Calculated properties

DFT (PBEsol) gives Cl6 Cs2 Li1 Sb1 (space group Fm-3m) a volume of 28.1 Å³ per atom.